4H-SiC (P63mc), Be on Si's site next to Ti on Si's site, on the hexagonal site of Si and the quasi-cubic site of Si, net spin 2 μB at charge 0 and 1 μB at charge -1 by r2SCAN (remark: the spin is unsure; the carrier changes its orbital on the way; from an extrapolated curve; such barriers missed their lab check, and real ones can be far lower) -> classical capture barrier from the configuration-coordinate curves (hole capture at charge -1) 0.00 eV, Marcus capture barrier (hole capture at charge -1) 0.01 eV
wurtzite AlN, P substituting for Al, net spin 0 μB at charge +2 and 1 μB at charge +1 by HISS (remark: one charge is never the lowest (negative U); such barriers missed their lab check, and real ones can be far lower) -> classical capture barrier from the configuration-coordinate curves (hole capture at charge +1) 1.69 eV
monoclinic HfO2, complex of Si substituting for Hf and C substituting for O, on the O site with 4 Hf neighbours at a mean 2.20 Å, net spin 0 μB at charge 0 and 1 μB at charge -1 by DD-r2SCAN (remark: it has rearranged away from the named sites; one charge is never the lowest (negative U); a lower electronic state was found; one vibration describes it poorly; the carrier changes its orbital on the way; from an extrapolated curve; such barriers missed their lab check, and real ones can be far lower) -> classical capture barrier from the configuration-coordinate curves (electron capture at charge 0) 0.00 eV
alpha-Al2O3, As substituting for O, net spin 0 μB at charge +1 and 1 μB at charge 0 by r2SCAN (remark: a lower electronic state was found; one vibration describes it poorly; such barriers missed their lab check, and real ones can be far lower) -> classical capture barrier from the configuration-coordinate curves (electron capture at charge +1) 0.59 eV, Marcus capture barrier (electron capture at charge +1) 0.65 eV